Simulation summary

Formula, Symmetry, Functional, Volume per atom [Å³/atom]
Ir3NiMo2Hg2, #107, SG4, 15.3
Zr4Ir4FeCoNi2Al4, I-42m, GGA-PBEsol, 14.8
arsenopyrite-type iridium dinitride, -, LDA, 8.9
Cd2Mg3ZnS6, Pm, PET-OMAD-S (machine-learned potential), 22.7